First-principles data

Sn2Nb3TiC2 (space group P3m1), interstitial He atom | DFT-r2SCAN (remark: in a cell of 24 atoms) | binding energy of one added He atom -3.10 eV | volume that one added He atom takes up 10.4 Å³
zinc-blende MgTe, interstitial Fe atom | r²SCAN+rVV10, against HSE06's band edges | defect's donor level, below the conduction-band bottom 0.64 eV | defect's acceptor level, above the valence-band top 2.95 eV | defect's deepest level, from the nearer band edge 0.64 eV
Ti3Si2 (space group P4/mbm) | r²SCAN+rVV10 | shear modulus 115 GPa | Young's modulus 276 GPa
PaGeAs (space group I4/mmm) | DFT-r2SCAN | density 9.65 g/cm³ | energy above competing phases -41 meV/atom | cohesive energy 5.21 eV/atom | states at Fermi level 0.52 per eV per atom